DFT results

CaTaB4 (P6/mmm); DFT-r2SCAN; volume-normalised absorption cross-section of a small spherical particle in water over 400–700 nm 16 μm²/μm³; volume-normalised absorption cross-section of a small spherical particle in water over 700–1350 nm 4.2 μm²/μm³
BaIn6Br8 (P-3); r²SCAN+rVV10; electron occupation of the 5p subshell per barium atom 6.0; barycentre of the filled part of the Ba 5p band referenced to the valence band edge Ev -13.16 eV; electron occupation of the 5s subshell per indium atom 1.8; barycentre of the filled part of the In 5s band referenced to the valence band edge Ev -2.88 eV; electron occupation of the 5p subshell per indium atom 1.0; electron occupation of the 4p subshell per bromine atom 5.4
calcium disulphide (CaS2) (I4/mcm); DFT-r2SCAN; mh (∥ ab) 0.35 m₀; hole effective mass along the c axis 1.9 m₀
Fe2Ni2Pd3 (C2/m); DFT-r2SCAN; Fe-3d N(EF) per eV per Fe atom 0.82; Ni-3d N(EF) per eV per Ni atom 0.92; Pd-4d N(EF) per eV per Pd atom 0.30
KBiCu2S3 (P-1); DFT-r2SCAN; incompressibility 34 GPa
SrGeSe3 (P2_1/c); r²SCAN+rVV10; electron occupation of the 4s subshell per germanium atom 1.3; barycentre of the filled part of the Ge 4s band referenced to the valence band edge Ev -9.45 eV; electron occupation of the 4p subshell per germanium atom 2.2; electron occupation of the 4p subshell per selenium atom 4.7; barycentre of the filled part of the Se 4p band referenced to the valence band edge Ev -2.24 eV
Ca3Ir4Sn4 (I-43m); DFT-r2SCAN; electron occupation of the 5d subshell per iridium atom 8.3; DOS-weighted average of E − EF over occupied Ir 5d states -2.73 eV; electron occupation of the 5s subshell per tin atom 1.5; DOS-weighted average of E − EF over occupied Sn 5s states -7.94 eV; electron occupation of the 5p subshell per tin atom 3.1; DOS-weighted average of E − EF over occupied Sn 5p states -3.14 eV
Ti4Nb3In (P4/mmm); DFT-r2SCAN; wavelength at the reflectance minimum 460 nm; reflectance at the dip minimum 48 %
GeH2SI2 (Cmc21); r²SCAN+rVV10 shifted to the HSE06 gap; n (E ∥ a, λ = 589 nm) 2.47; b-axis refractive index at 589 nm 3.28; refractive index at 589 nm for light polarized along c 2.53
CaIn2SnBi2 (Pmc2_1), 119Sn Mössbauer parameters; r²SCAN+rVV10; chemical isomer shift of tin relative to SnO2 or CaSnO3 2.43 mm/s; quadrupole splitting ΔEQ of Sn 0.89 mm/s; principal component of the electric field gradient at the tin site -10.6 ×10²¹ V/m²; asymmetry parameter η of the Sn EFG tensor 0.23
YbPdF6 (R-3); DFT-r2SCAN; V/N 15 A^3/atom
Ba2NiSn6 (P-3m1); DFT-r2SCAN; electron occupation of the 5p subshell per barium atom 6.0; DOS-weighted average of E − EF over occupied Ba 5p states -14.13 eV; electron occupation of the 3d subshell per nickel atom 9.0; DOS-weighted average of E − EF over occupied Ni 3d states -1.94 eV; electron occupation of the 5s subshell per tin atom 1.6; DOS-weighted average of E − EF over occupied Sn 5s states -6.95 eV
Ca2PdAu3 (Pmm2); DFT-r2SCAN; NN Pd–Au separation 2.64 Å; dNN(Au–Au) 2.70 Å; NN Ca–Au separation 3.16 Å; NN Ca–Pd separation 3.17 Å
Li2NiNpO6 (P1); r²SCAN+U; electron occupation of the 2p subshell per oxygen atom 4.7; barycentre of the filled part of the O 2p band referenced to the valence band edge Ev -2.62 eV
NaTl2PuI6 (R3); r²SCAN+U; ⟨q_Bader⟩(Na) 0.88 e; ⟨q_Bader⟩(Tl) 0.64 e; ⟨q_Bader⟩(Pu) 1.81 e; ⟨q_Bader⟩(I) -0.66 e
Ru6Al5Ge (Cmmm); DFT-r2SCAN; C44 132 GPa; C55 131 GPa; C66 104 GPa